K₃CdH₅ [I4/mcm] was studied in r2SCAN shifted to the HSE06 gap, where its refractive index at 589 nm (across c) equals 1.73 and its refractive index at 589 nm (along c) equals 1.76.
Ag₂ZrF₆ [P4₂/mnm] was studied in r2SCAN shifted to the HSE06 gap, where its refractive index at 589 nm (across c) equals 1.56 and its refractive index at 589 nm (along c) equals 1.57.
Within r2SCAN shifted to the HSE06 gap, Ca₂Ti₂O₅Se₂ [C2/m] is found to have a refractive index at 589 nm (along b) of 2.32, a refractive index at 589 nm (at 23° from a) of 2.34 and a refractive index at 589 nm (at 20° from c) of 2.57.
Ruddlesden–Popper Li₂SrNb₂O₇ [Cmcm] was studied in r2SCAN shifted to the HSE06 gap, where its refractive index at 589 nm (along a) equals 2.19, its refractive index at 589 nm (along b) equals 2.18 and its refractive index at 589 nm (along c) equals 2.17.
Bi₂ZnZrO₆ [R3] was studied in r2SCAN shifted to the HSE06 gap + SOC, where its refractive index at 589 nm (across c) equals 2.47 and its refractive index at 589 nm (along c) equals 2.37.
I-AuBr [I4₁/amd] was studied in r2SCAN+rVV10 shifted to the HSE06 gap, where its refractive index at 589 nm (across c) equals 2.47 and its refractive index at 589 nm (along c) equals 2.63.
MgMnI₄ [R-3m] was studied in r2SCAN+U+rVV10 shifted to the HSE06 gap, where its refractive index at 589 nm (across c) equals 2.18 and its refractive index at 589 nm (along c) equals 2.13.
Li₃Sc₂TiS₆ [C2/m] was studied in r2SCAN shifted to the HSE06 gap, where its refractive index at 589 nm (nearly perpendicular to the ab plane) equals 2.43, its refractive index at 589 nm (at 6° from a) equals 2.71 and its refractive index at 589 nm (along b) equals 2.76.
Within r2SCAN+rVV10 shifted to the HSE06 gap, NbIrSe₄ [Cm] is found to have a refractive index at 589 nm (at 6° from a) of 3.72, a refractive index at 589 nm (nearly perpendicular to the ab plane) of 4.22 and a refractive index at 589 nm (along b) of 4.28.
Within r2SCAN+rVV10 shifted to the HSE06 gap, GaSeF [Pnnm] is found to have a refractive index at 589 nm (along a) of 2.23, a refractive index at 589 nm (along b) of 2.14 and a refractive index at 589 nm (along c) of 2.44.
Within r2SCAN+rVV10 shifted to the HSE06 gap, (NH4)2Zn2P6O18·8H2O [P-1] is found to have a refractive index at 589 nm (at 44° from b) of 1.52, a refractive index at 589 nm (at 28° from c) of 1.54 and a refractive index at 589 nm (at 25° from a) of 1.56.
PrGdAg2O4 [P-3m1] was studied in r2SCAN shifted to the HSE06 gap, where its refractive index at 589 nm (across c) equals 2.19 and its refractive index at 589 nm (along c) equals 2.10.
Within r2SCAN shifted to the HSE06 gap + SOC, La₂H₂ICl₃ [P3m1] is found to have a refractive index at 589 nm (across c) of 2.10 and a refractive index at 589 nm (along c) of 1.99.
BaSnAs₂ [I-42d] was studied in r2SCAN+rVV10 shifted to the HSE06 gap, where its refractive index at 589 nm (across c) equals 4.41 and its refractive index at 589 nm (along c) equals 3.79.
Within r2SCAN shifted to the HSE06 gap, BaSrPuO₆ [P312] is found to have a refractive index at 589 nm (across c) of 2.16 and a refractive index at 589 nm (along c) of 2.08.
Ag₂ZnPdF₆ [P2₁/c] was studied in r2SCAN shifted to the HSE06 gap, where its refractive index at 589 nm (at 24° from c) equals 1.83, its refractive index at 589 nm (along b) equals 1.85 and its refractive index at 589 nm (at 40° from a) equals 1.92.
Within r2SCAN+rVV10 shifted to the HSE06 gap, Sn₂SeCl₂ [R-3m] is found to have a refractive index at 589 nm (across c) of 3.55 and a refractive index at 589 nm (along c) of 3.29.
C9H6O4 [P21/c] was studied in r2SCAN+rVV10 shifted to the HSE06 gap, where its refractive index at 589 nm (at 10° from a) equals 1.54, its refractive index at 589 nm (at 32° from c) equals 2.02 and its refractive index at 589 nm (along b) equals 2.02.
CrHPO₃·2H₂O [P2₁2₁2₁] was studied in r2SCAN+U shifted to the HSE06 gap, where its refractive index at 589 nm (along a) equals 1.59, its refractive index at 589 nm (along b) equals 1.58 and its refractive index at 589 nm (along c) equals 1.58.
C₁₈H₁₇N₃ [P-1] was studied in r2SCAN+rVV10 shifted to the HSE06 gap, where its refractive index at 589 nm (at 47° from b) equals 1.58, its refractive index at 589 nm (at 38° from a) equals 1.91 and its refractive index at 589 nm (at 44° from b) equals 3.92.
K4BiNp3S8 [R-3m] was studied in r2SCAN+rVV10 shifted to the HSE06 gap, where its refractive index at 589 nm (across c) equals 2.49 and its refractive index at 589 nm (along c) equals 2.40.
Li₂NpSnSe₄ [P2/m] was studied in r2SCAN shifted to the HSE06 gap, where its refractive index at 589 nm (along b) equals 2.91, its refractive index at 589 nm (nearly perpendicular to the bc plane) equals 2.96 and its refractive index at 589 nm (at 5° from c) equals 3.03.
Within r2SCAN+rVV10 shifted to the HSE06 gap, SrYAgSe3 [Pnma] is found to have a refractive index at 589 nm (along a) of 2.77, a refractive index at 589 nm (along b) of 2.81 and a refractive index at 589 nm (along c) of 2.76.
Within r2SCAN shifted to the HSE06 gap, Ba₃SrPa₂O₉ [C2] is found to have a refractive index at 589 nm (at 25° from c) of 1.94, a refractive index at 589 nm (at 24° from a) of 1.95 and a refractive index at 589 nm (along b) of 1.96.
La3AuGeSe7 [P63] was studied in r2SCAN+rVV10 shifted to the HSE06 gap, where its refractive index at 589 nm (across c) equals 3.17 and its refractive index at 589 nm (along c) equals 3.06.
Within r2SCAN shifted to the HSE06 gap, NaPrP₂S₆ [P2₁/c] is found to have a refractive index at 589 nm (along b) of 2.39, a refractive index at 589 nm (at 8° from a) of 2.41 and a refractive index at 589 nm (nearly perpendicular to the ab plane) of 2.50.
Rb2YbMgSb2 [P-4m2] was studied in r2SCAN+rVV10 shifted to the HSE06 gap, where its refractive index at 589 nm (across c) equals 2.87 and its refractive index at 589 nm (along c) equals 2.72.
NaTlUF6 [P-31c] was studied in r2SCAN+U shifted to the HSE06 gap, where its refractive index at 589 nm (across c) equals 1.54 and its refractive index at 589 nm (along c) equals 1.52.
orthorhombic TmFeO₃ was studied in r2SCAN+U shifted to the HSE06 gap, where its refractive index at 589 nm (along a) equals 2.27, its refractive index at 589 nm (along b) equals 2.21 and its refractive index at 589 nm (along c) equals 2.25.
Within r2SCAN shifted to the HSE06 gap + SOC, Ba3Al2Bi4 [C2/c] is found to have a refractive index at 589 nm (along c) of 3.72, a refractive index at 589 nm (perpendicular to the bc plane) of 3.67 and a refractive index at 589 nm (along b) of 3.91.
Within r2SCAN shifted to the HSE06 gap, ErPS₄ [I4₁/acd] is found to have a refractive index at 589 nm (across c) of 2.46 and a refractive index at 589 nm (along c) of 2.52.
Within r2SCAN shifted to the HSE06 gap, Ge₃(PO₄)F₃ [P1] is found to have a refractive index at 589 nm (at 43° from a) of 1.73, a refractive index at 589 nm (at 54° from b) of 1.74 and a refractive index at 589 nm (at 39° from b) of 1.77.